Simulation summary

crystal; functional; remark; result
VB on Cd2SeTe(001); r2SCAN; -; interfacial energy γ 2.11 J/m²
Rh2Sn on a GaN(0001) substrate; r2SCAN with HSE06 band edges; this method failed its lab check; "electron injection barrier 1.28 eV; hole injection barrier 1.87 eV"
Immm V3B4(001)/R-3 CaPdF6(01-12) interface; r2SCAN+rVV10; this method failed a lab check: work of separation; work of separation 4.88 J/m²
Fm-3m Al(110) on F-43m AlP(110); r2SCAN+rVV10; this method failed a lab check: work of separation; work of separation 1.09 J/m²
Pm-3m CoAl(110)/R-3 Y6WO12(11-20) Schottky contact; r2SCAN+rVV10 with HSE06 band edges; this method failed a lab check: a barrier's change between two metals on one substrate; "electron injection barrier 0.76 eV; hole injection barrier 3.65 eV"
Cd(0001) bonded to HfSi2(101); r2SCAN+rVV10; -; "work of separation 1.31 J/m²; effective work of adhesion min(W_sep, 2γ_metal) 0.92 J/m²; Young–Dupré contact angle 0 degrees; metal–substrate distance 2.21 Å"
amorphous ZrO2 with a crystalline TaW overlayer, with 2 interfacial O atoms per nm²; r2SCAN; "a learned potential made the glass; this method failed its lab check"; effective metal work function 3.784 eV
4H-SiC/amorphous Y0.6La0.4O1.5 interface; r2SCAN; a learned potential made the glass; "dielectric film density 5.315 g/cm3; electronic contribution to the insulator's dielectric constant 3.901"